CsLa2AgSe4 (Cmcm); HSE; calculated least direct gap: 2.18 eV; calculated band gap with spin-orbit coupling: 2.08 eV
trigonal Mo2WTe2S4 (P3m1); r²SCAN+rVV10; plasma frequency: 0.51 eV; rms Fermi velocity: 1.80 ×10⁵ m/s; resistivity times mean free path: 374 ×10⁻¹⁶ Ω m²; lowest plasma frequency: 0.00 eV; highest plasma frequency: 0.63 eV; resistivity times mean free path along best axis: 249 ×10⁻¹⁶ Ω m²
tetragonal InZr2ScB (P4/mmm); r²SCAN; field gradient Vzz (B): 0.21 ×10²¹ V/m²; field gradient's asymmetry (B): 0.00; quadrupole coupling size (B): 0.209 MHz; highest NQR line (B): 0.105 MHz
rhombohedral Bi2HgFr4 (R-3m); r²SCAN+rVV10; energy above hull: 0.0 meV/atom; density: 6.21 g/cm³; formation energy with spin-orbit coupling: -0.499 eV/atom
cubic FeTiSb (F-43m); r²SCAN+SOC; spin magnetisation: 0.21 T
monoclinic CdAc2K3O6 (C2/m); r²SCAN; magnetic moment: 0.08 μB/atom
monoclinic Nb2S (C2/m); r²SCAN; colour CIELAB (L*): 78; colour CIELAB (a*): 0.00; colour CIELAB (b*): 3; colour CIELAB (C*): 3
monoclinic Au4CuHf (C2/m); r²SCAN; interband ε2 (3 eV): 16; interband ε2 (5 eV): 9.1